Na2 P1 S4 Tl1 (I4̄2m, no. 121) / r2SCAN+SOC (remark: doubtful) / electron effective mass 0.73 mₑ
ordered Zn₁.₅Cd₀.₅As₂O₇ (P1, no. 1) / r2SCAN / electron effective mass 0.31 mₑ